First-principles data

mBEEF predicts that rubidium lead trichloride (R-3) (remark: doubtful: it includes the strain energy of another functional's geometry) has an E_f of -1.71 eV/atom.

WC gives LiAg2InCl6 (R3) an E_f of -1.16 eV/atom.

DFT (PBEsol) gives Cu3PTe4 (I-42m) an E_f of 0.01 eV/atom.

TPSS gives NbTaZn4O9 (P3c1) (remark: doubtful: it includes the strain energy of another functional's geometry) an E_f of -2.04 eV/atom.

PET-OMat-S (machine-learned potential) gives Al5RuTi4 (P4/mmm) an E_f of -0.44 eV/atom.

rVV10 predicts that C12H10I2CdN2O4 (P-1) has an E_f of -0.43 eV/atom.

PET-OMat-S (machine-learned potential) predicts that AgBaNaGeS4 (I-4) has an E_f of -0.99 eV/atom.

hybrid DFT (HSE06) predicts that Al4In2YGd (P4/mmm) has an E_f of -0.43 eV/atom.